Crystal & Symmetry & Case & Functional & Minimum ħω_p over polarizations [eV] & Second-largest principal plasma energy ħω_p as a fraction of the largest & Reflectance at 633 nm [%] & Plasmonic figure of merit −ε′/ε″ at 633 nm & L* colour parameter & Color coordinate a* \\
\hline
NaPt6Ge4 & P-6m2 & wavelength: 633, thickness: 10 & DFT (r2SCAN) & 3.23 & 0.81 & 52 & 0.00 & 74 & 5 \\